HfCr$_{4}$Al$_{3}$ (No. 123)
functional: MACE-MPA-0 (machine-learned potential)
remark: without LO-TO splitting
maximum zone-center phonon frequency (no LO-TO splitting): 271 cm-1

B$_{5}$PAs$_{3}$Sb (No. 160)
functional: vdW-DF3-opt1
m$_{e}$*: 0.32 m_e

Ag$_{7}$Al (No. 2)
functional: DFT (r2SCAN)
DOS near E$_{F}$ (about ±0.2 eV): 0.262 states/eV per atom

Sc$_{8}$SnP$_{6}$ (No. 148), at 1.5 GPa
functional: DFT (r2SCAN)
mean atomic volume: 21 A^3/atom